| formula | space group | functional | near-Fermi-level density of states (DOS, window half-width ≈ 0.2 eV) [states/eV per atom] | mean Fermi speed [10⁵ m/s] | Hill-averaged shear modulus GH [GPa] | Hill-averaged Young's modulus [GPa] | Voigt-Reuss-Hill Poisson ratio ν_VRH | longitudinal sound velocity vl (polycrystalline) [km/s] |
|---|---|---|---|---|---|---|---|---|
| Ta2ZnAl | Amm2 | GGA-PBEsol | 0.469 | 3.884 | 68.15 | 180.5 | 0.324 | 4.714 |